First-principles data

At the r2SCAN level, substitutional Ni on the Ru site of the Σ9(221)[1-10] symmetric tilt grain boundary in CsCl-type RuAl (solute coverage of 1.25 nm⁻²) (remark: not checked against measurements; the solute's site lies off the boundary plane) shows a segregation energy from the same sort of site in bulk RuAl (negative if bound) (most stable site) of 0.01 eV.